Simulation summary

wurtzite AlN (P63mc), Sc on Al's site next to interstitial N, in its lowest form at each charge by DD-r2SCAN (remark: not checked against measurements) => transition level above valence band (0/-1) 3.11 eV, pressure coefficient of the transition level's height above the valence band (0/-1) 4 meV/GPa, pressure coefficient of the transition level's depth below the conduction band (0/-1) 40 meV/GPa
aluminium antimonide (AlSb) (F-43m, #216), Ge on Al's site at the Sb core of the 90° Shockley partial, Burgers vector 1/6⟨112⟩, line along ⟨110⟩, glide plane (111), core structure: glide set, with the double-period reconstruction, one defect per 17.5 Å of line by HSE06 on r2SCAN geometries (remark: the same calculation in r2SCAN missed its lab check in Si; includes the potential of a charged line, which depends on the cell) => binding energy to the dislocation (positive if they attract, Fermi level 0.31 eV above the valence band) -0.03 eV, binding energy to the dislocation (positive if they attract, Fermi level 1.01 eV above the valence band) 0.97 eV
an O vacancy with added Se near the interface of amorphous SiO2 on amorphous InGaZnO4, 1.3 Å into the amorphous InGaZnO4 from interface 1 by hybrid DFT (HSE06) (remark: one site in one model; the passivant doesn't stay bonded at the defect; this method missed its lab check) => isotropic Se-77 hyperfine coupling of the atom with the most spin (charge state +5) -76.1 MHz
H⁺ release from [In(C3H4N2)2(H2O)4]³⁺ to form [In(C3H4N2)2(OH)(H2O)3]²⁺ in aqueous solution, ligand, in any protonation state: pyrazole by r2SCAN-D4/SMD//B3LYP-D4 with 12 explicit outer waters (remark: the same calculation in ωB97M-V/SMD missed its lab check; the method's mean absolute error on like measurements is 2.6 log units) => pKa at 25 °C -0.2
diantimony tritelluride (Sb2Te3), recoiling Te atom, tetradymite structure, primary knock-on with 6 Sb bonds, 140 atoms at 0 K, r2SCAN+rVV10 cell, initial momentum along [-0.35 1 -0.65 0.03], 36° from the nearest bonded neighbour, 0.9 Å impact parameter on the Te atom 4.2 Å ahead, recoil energy 10.9 eV, single run by PBEsol on r2SCAN geometries (remark: not checked against measurements) => potential energy over the perfect crystal's (at the trajectory's highest frame) 7.01 eV
one sulfur atom incorporated substitutionally on the tantalum sublattice 0.6 Å beneath the epsilon-TaN(10-11) surface terminated by nitrogen, S displaced from the lattice site after relaxation by r2SCAN+rVV10 on rescaled rev-vdW-DF2 geometries (remark: the same calculation in rev-vdW-DF2 missed its lab check on pure metals; metastable, as the impurity lies over 1 eV lower away from the site) => substitution energy (S taken from gaseous H2S minus H2, Ta returned to solid Ta) 1.08 eV
bare Si0.5Ge0.5(100), with buckled dimers (p(2×2)), surface Si atom (bonded to 2 Si and Ge, and to N of the adsorbate; 0.6 Å below the adsorbate-free surface's top heavy atom) beside intact adsorbed HNMe2, coverage 0.82 per nm² by HSE06 ΔSCF on r2SCAN+rVV10 geometries (remark: one random arrangement of the alloy) => core-level Si 2p3/2 binding energy (from the vacuum level of the adsorbate-free surface, calibrated to one measured line) 104.83 eV, core-level Si 2p3/2 binding-energy shift (relative to the substrate's own line) 0.60 eV
amorphous SiO2 with 4.1 OH per nm², band of the rock of CH2 bonded to C and N (the lower in wavenumber of 2 such; 2 modes per cell) at the reacting site after the step O-H* + SiMe3(NC4H8) → O-SiMe2(NC4H8)* + CH4, 1.5 nm² cell by r2SCAN+rVV10 (remark: not checked against measurements; one small patch, and a learned potential made the glass; the product may have lower forms) => infrared intensity (per cell, field normal to the surface) 0.4 km/mol
monoclinic β polymorph of Ga2O3 (C2/m) with Ga-site Se doping (site fraction 4.17%, dopant density 1.6×10²¹/cm³), ordered neutral dopants, site CN = 4 (O neighbors), undoped-host lattice (r2SCAN), site sym. m, w/o SOC by HSE06 on r2SCAN geometries (remark: not checked against measurements; another form is close in energy, and other methods may prefer it) => calculated mean energy of the majority-spin Se p level in the gap (above the valence band edge) 1.90 eV, calculated bottom of the majority-spin Se p level in the gap (above the valence band edge) 1.87 eV, calculated top of the majority-spin Se p level in the gap (above the valence band edge) 1.93 eV, filling of the majority-spin Se p level in the gap 100 %, share on Se of the majority-spin Se p level in the gap 47 %
interstitial O near the interface of SiO2 on 4H-SiC(1-100), 0.0 Å into the 4H-SiC from interface 2, bonded to 2 Si at charge +1, bonded to 2 Si at charge -2, Fermi level at the VBM of 4H-SiC, against O2 molecules by DFT (r2SCAN) (remark: one site in one model; the defect moves or rebonds away from this site; not checked against measurements) => formation energy (charge 0) -0.68 eV, formation energy (charge -2) 3.69 eV
non-crystalline Al2O3 with 7.2 surface OH per nm², reaction O-H* + ZnEt2 → O-ZnEt* + C2H6 (first ligand exchange), surface supercell of 1.11 nm² by r2SCAN+rVV10 (remark: one patch of a glass that a learned potential made) => H-C distance at the transition state (a bond that the reaction forms) 1.50 Å, Zn-O distance at the transition state (a bond that the reaction forms) 2.69 Å, O-H distance at the transition state (a bond that the reaction breaks) 1.21 Å, Zn-C distance at the transition state (a bond that the reaction breaks) 2.08 Å, lower bound on the transition state's imaginary frequency 1017 cm-1
unfunctionalized RuAl(110), ordered monolayer of the thiol C6HF5S (R-SH → RS* + ½ H2, R = pentafluorophenyl), 3.19 molecules/nm², 2 per cell by rev-vdW-DF2 (remark: this kind of calculation missed its lab check; r2SCAN+rVV10's magnetism here may be an artefact) => monolayer thickness (from the uncoated surface's top atom to the molecules', not counting H) 6.3 Å
outward diffusion of N at the Al-terminated Al3Ti(110) surface, the most weakly bound atom of an adsorbed layer of 5.7 N atoms/nm² (4 per cell), with the others left on the surface, from its most stable site up to 2.15 Å deep to that on the surface by r2SCAN+rVV10 on rescaled rev-vdW-DF2 geometries (remark: not checked against measurements) => overall barrier (without zero-point energy) 0.36 eV
Mo(110) with one threefold-site O atom per two top-layer Mo atoms (2×1 periodicity), Cl atom (bonded to W; Cl-W 2.27 Å; one of 2 alike) of intact adsorbed WCl5, surface concentration Γ = 0.89 nm⁻² by r2SCAN on r2SCAN+rVV10 geometries (remark: partly dissociated, with a bond stretched by over 18%; at best metastable, as a reacted form is lower) => Bader charge of Cl (ground state) -0.47 e, range of the initial-state Cl 2p3/2 shifts over the like atoms (highest less lowest) 0.24 eV
non-crystalline HfO2 carrying 6.7 OH per nm² of surface, Cl atom (bonded to Si, and to Hf of the surface; one of 2 alike) of intact adsorbed SiMe2Cl2, surface concentration Γ = 0.84 nm⁻² by HSE06 ΔSCF on r2SCAN+rVV10 geometries (remark: not checked against measurements; one small patch, and a learned potential made the glass; at best metastable, as a reacted form is lower; a bond of the surface opens) => core-level Cl 2p3/2 binding-energy shift (relative to Cl bonded to Si in gaseous SiMe2Cl2) -2.89 eV
amorphous indium zinc oxide with an atomic In:Zn ratio of 1:2, O atom (neighbours In at 2.08 Å (which has 5 O), In at 2.15 Å (6 O), In at 2.16 Å (6 O); 2.51 Å from the defect) at interstitial H (charge -1; as H on metal; nearest metals In at 1.9 Å, Zn at 2.0 Å, In at 2.2 Å, In at 3.2 Å and In at 3.2 Å) by DFT (r2SCAN) (remark: not checked against measurements; a learned potential made the glass; usually not the lowest form at this charge; without the cell's charged background, about 0.2 eV higher per unit of positive charge; with the core hole its sign may differ) => initial-state O 1s binding-energy shift (relative to its element's mean in the defect-free film) -0.96 eV, initial-state O 1s binding-energy shift (relative to the same atom without the defect) -0.48 eV
monoclinic zirconium(IV) oxide (P2_1/c, #14), Bi on the Zr site (Bi_Zr), total magnetic moment 1 μB for q = 0 and 0 μB for q = -1 by DD-r2SCAN (remark: one charge is never the lowest (negative U); such barriers missed their lab check, and real ones can be far lower) => classical capture barrier from the configuration-coordinate curves (electron capture at charge 0) 1.94 eV, Marcus capture barrier (electron capture at charge 0) 2.17 eV
gaseous Cu(C4H2Cl6N3)2 (C4H2Cl6N3 has SMILES N=C(N=C([NH-])C(Cl)(Cl)Cl)C(Cl)(Cl)Cl), from the crystal with space group P-1, Z = 1 per primitive cell by rev-vdW-DF2 => lowest harmonic wavenumber 8 cm-1
single Mo atom adsorbed on monolayer 1T-SnS2, no reaction with the surface by DFT (PBEsol) (remark: the same calculation in r2SCAN+rVV10 missed its lab check) => binding energy against the free atom (positive if bound) 5.82 eV
clean NiSi(010) surface (indexed in Pnma with b as the shortest axis), F atom (bonded to Si; one of 2 alike) of intact adsorbed SiF2, surface concentration Γ = 0.89 nm⁻² by r2SCAN ΔSCF on r2SCAN+rVV10 geometries (remark: its lab check passed, but had no case like this; the thin slab distorts; the surface is metastable, as it has a lower form; at best metastable, as a reacted form is lower) => core-level F 1s binding energy (from the Fermi level, calibrated to one measured line) 685.64 eV
a-In–Ga–Zn–O with cation ratio In:Ga:Zn = 2:3:1, O atom (bonded to 1 In and 2 Ga; to 2 In and 1 Ga without the defect; 3.00 Å from the defect) at an O vacancy holding two H (charge 0; as two H on metals; the missing O was bonded to 1 In, 2 Ga and 1 Zn; nearest metals Ga at 2.0 Å, Ga at 2.2 Å, In at 2.3 Å, Zn at 2.8 Å and Ga at 3.4 Å) by LAK on r2SCAN geometries (remark: such values missed their lab check; a learned potential made the glass) => quadrupole coupling C_Q of ¹⁷O -3.44 MHz
MoSi2 (I4/mmm), Bi migration by the vacancy mechanism, on Si's site, paired with a vacancy of Si, rich limits set by the pure elements or spontaneous vacancies, ignoring other compounds by RPBE on r2SCAN geometries (remark: the same calculation in r2SCAN missed its lab check; may not be converged with the cell's size; diffusion in real samples may be far faster) => activation energy of diffusion with equilibrium vacancies (Mo-rich) 1.34 eV, activation energy of diffusion with equilibrium vacancies (Si-rich) 2.03 eV
reaction Al(acac)* → Al* + acac* on Al/Cu-terminated η2-CuAl(001) (axes b < c < a), acac: acetylacetonate by optB88-vdW//rev-vdW-DF2 (remark: the same calculation in rev-vdW-DF2 missed its lab check; DFT didn't follow the whole path) => activation barrier from the adsorbed reactant 1.26 eV
CF2CCHC(CF2)OH* → CF2CCHC(CF2)O* + H* on the Al-terminated θ-CuAl2(001) surface by harmonic transition-state theory on rev-vdW-DF2 (remark: this method missed its lab check on barriers; the surface itself rearranges) => log10 of the forward rate constant in s⁻¹ (200 °C) 6.6, log10 of the forward rate constant in s⁻¹ (300 °C) 7.8, log10 of the forward rate constant in s⁻¹ (400 °C) 8.6, log10 of the backward rate constant in s⁻¹ (300 °C, per site at unit coverages) -0.4